Simulation summary

compound & symmetry & case & functional & remark & workfunction [eV] \\
\hline
Pd$_5$AuAl$_6$ (001) & P2/m & 6.5 Å film & PBEsol & - & 4.73 \\
RhPt2Ni2Al5 & P4/mmm & (110) surface, 6.2 Å film & r2SCAN+rVV10 & doubtful: the k-mesh, or the interpolation on it, may be too coarse & 4.93 \\
Ir4Ni5 & I4/mmm & (110) surface, 22.0 Å film & vdW-DF2 & - & 5.10 \\
ordered Sb$_2$Se$_{1.5}$Te$_{1.5}$ (100) & Immm & 8.5 Å film & r2SCAN & doubtful & 4.67 \\
Hf$_2$AlSi$_2$ (100) & Immm & 9.6 Å film & PBEsol & - & 4.41 \\
CoNiAs (110) & F$\bar{4}$3m & 7.6 Å film & LDA & - & 5.01 \\
NbNi2 & - & (001) film, about 11 Å thick (on the ordered crystal's own axes), with V for the outermost Nb & HSE06 & - & 4.74 \\
NiAg$_2$Al$_5$ (11$\bar{2}$0) & R3m & 7.1 Å film & r2SCAN & doubtful: the cells may differ in a second way, such as a distortion that only some of them made, so their differences needn't come from the stated change & 4.22 \\